Formula & Symmetry & Functional & Density of electronic states g(E) within roughly 0.2 eV on either side of the Fermi level [states/eV per atom] & Average vF [10⁵ m/s] & Isotropic shear modulus μ (Hill approximation) [GPa] & Young's modulus (Voigt–Reuss–Hill average) [GPa] & Second-order elastic constant C11 [GPa] & Second-order elastic constant C12 [GPa] \\
\hline
Y2GaAl & P4/mmm & HSE12s & 0.348 & 5.695 & 39.34 & 98.29 & 92.32 & 51.69 \\